Calculated properties

Formula	System	Functional	Remark	Zinc-67 quadrupolar coupling C_Q [MHz]
InGaZnO₄ (amorphous)	Zn atom (bonded to 4 O; 3.88 Å from the defect) at interstitial H (charge -1; as a hydroxyl; nearest metals Zn at 2.3 Å, Ga at 2.3 Å, In at 2.6 Å, Ga at 2.7 Å and Ga at 3.2 Å)	LAK on r2SCAN geometries	such values missed their lab check; a learned potential made the glass; it may ionize in a larger cell; metals trap two of the electrons, and in HSE06 such forms are almost never as stable as charge +1; includes a lasting rearrangement of the glass	44.7